According to GGA-PBE, Li2TaNbO6 (R-3) (+2.4% strain along [1-100], no Poisson relaxation) has a mean distance to the closest neighbouring atom of 2.008 Å, a distance from tantalum to the closest atom in its first coordination shell of 1.999 Å and a distance from Ta to its farthest first-shell neighbor of 2.015 Å.

According to r²SCAN, SnSi5Ge6 (P3m1) (under biaxial strain of +3% in the (0001) plane, other dimensions fixed) has a mean distance to the closest neighbouring atom of 2.454 Å, a distance from tin to the closest atom in its first coordination shell of 2.582 Å and a distance from Sn to its farthest first-shell neighbor of 2.667 Å.

At the GGA-PBEsol level, Zr3NbC4 (R-3m) (+2% biaxial strain in the (0001) plane, other dimensions held) shows a mean distance to the closest neighbouring atom of 2.325 Å, a distance from niobium to the closest atom in its first coordination shell of 2.287 Å and a distance from Nb to its farthest first-shell neighbor of 2.287 Å.

At the GGA-PBE level, InGaAlP3 (P3m1) (+3.6% shear strain between [1-100] and [0001]) shows a mean distance to the closest neighbouring atom of 2.404 Å, a distance from phosphorus to the closest atom in its first coordination shell of 2.374 Å and a distance from P to its farthest first-shell neighbor of 2.579 Å.

At the DFT-LDA level, an isolated sheet of HfZrS3Se shows a mean distance to the closest neighbouring atom of 2.532 Å, a vertical distance between the top and bottom atoms of 3.048 Å, a lattice parameter along the a axis of 3.605 Å, a b-axis lattice constant of 6.246 Å and a mean distance d_avg of the 6 nearest atoms from the Zr site of 2.567 Å.

According to GGA-PBE, CoAgSi2 (Pmn21) (using the CoAgGe2 cell parameters) has a mean distance to the closest neighbouring atom of 2.404 Å and an avg. 1NN shell distance (Si site) of 2.299 Å.

According to r²SCAN, Si5C3 (Cm) (+0.75% shear strain between [001] and [010]) has a mean distance to the closest neighbouring atom of 1.946 Å, a distance from silicon to the closest atom in its first coordination shell of 1.871 Å and a distance from Si to its farthest first-shell neighbor of 2.251 Å.

According to r²SCAN, an isolated sheet of VReS4 (using the MoReS4 cell parameters) has a mean distance to the closest neighbouring atom of 2.365 Å, a vertical distance between the top and bottom atoms of 2.995 Å and a mean distance d_avg of the 6 nearest atoms from the V site of 2.361 Å.

At the GGA-PBEsol level, BaAl2TiO6 (P4/mmm) (on the lattice of BaAl2HfO6) shows a mean distance to the closest neighbouring atom of 1.989 Å and a mean distance d_avg of the 12 nearest atoms from the Ti site of 2.501 Å.

According to GGA-PBE, PbFe2SnO6 (R3) (+2.25% shear strain between [1-100] and [11-20]) has a mean distance to the closest neighbouring atom of 2.020 Å, a distance from lead to the closest atom in its first coordination shell of 2.447 Å and a distance from Pb to its farthest first-shell neighbor of 2.632 Å.

At the r²SCAN level, In3GaAsSb3 (Pmm2) (+5.4% shear deformation between [100] and [010]) shows a mean distance to the closest neighbouring atom of 2.722 Å, a distance from antimony to the closest atom in its first coordination shell of 2.685 Å and a distance from Sb to its farthest first-shell neighbor of 2.814 Å.

At the r²SCAN level, Cd2HgTe3 (P3m1) (+0.75% shear strain between [1-100] and [11-20]) shows a mean distance to the closest neighbouring atom of 2.840 Å, a distance from mercury to the closest atom in its first coordination shell of 2.845 Å and a distance from Hg to its farthest first-shell neighbor of 2.847 Å.